Q: What does GLLB-SC give for a two-dimensional (2D) nanosheet of monoclinic MoWS₂Se₂ (space group No. 6) (2 monolayers)?
A: The directionally averaged hole effective mass (harmonic mean) is 1.272 m0.

Task: estimate the rSCAN result for monoclinic scandium tantalate (space group No. 12).
Answer: directionally averaged hole effective mass (harmonic mean) 7.044 m0

Task: estimate the rev-vdW-DF2 result for monoclinic MoSeTe (space group No. 12).
Answer: directionally averaged hole effective mass (harmonic mean) 1.554 m0

Task: estimate the GGA-PBEsol result for YNbO4 (space group P21).
Answer: directionally averaged hole effective mass (harmonic mean) 1.751 m0, GH 79.57 GPa, polycrystalline Young's modulus (Hill) 202.5 GPa, Poisson's ratio (Hill) 0.273 and isotropic aggregate VP 6.630 km/s

Task: estimate the GGA-PBEsol result for rhombohedral Zn₄CdS₅ (space group No. 160).
Answer: directionally averaged hole effective mass (harmonic mean) 0.511 m0, GH 28.92 GPa, polycrystalline Young's modulus (Hill) 76.73 GPa, elastic stiffness constant C11 112.7 GPa and elastic stiffness constant C12 56.45 GPa

Task: estimate the PBE+D3(BJ) result for monoclinic BiSbBr₆ (space group No. 5).
Answer: directionally averaged hole effective mass (harmonic mean) 2.065 m0

Task: estimate the DFT-LDA result for monoclinic Pb₃Sn₂Ge₃Te₂Se₆ (space group No. 8).
Answer: directionally averaged hole effective mass (harmonic mean) 0.458 m0

Q: What does DFT-LDA give for CsRbCd2F6 (space group Fm-3m) (remark: doubtful)?
A: The directionally averaged hole effective mass (harmonic mean) is 0.977 m0.

Task: estimate the DFT-LDA result for monoclinic Cd₄ZnSe₅ (space group No. 8).
Answer: directionally averaged hole effective mass (harmonic mean) 0.158 m0

Q: What does PBE+D3(BJ) give for rhombohedral scandium chloride (space group No. 148)?
A: The directionally averaged hole effective mass (harmonic mean) is 1.517 m0.

Task: estimate the GGA-PBE result for rhombohedral ZnMgGe₂O₆ (space group No. 146) (remark: doubtful).
Answer: directionally averaged hole effective mass (harmonic mean) 2.476 m0

Task: estimate the r²SCAN result for InGa2Al3As5P (space group Cm).
Answer: directionally averaged hole effective mass (harmonic mean) 0.258 m0 and energy of mixing ΔE_mix (reference states: InGa₂Al₃As₆ and InGa₂Al₃P₆, both in space group Cm) 1.727 meV per atom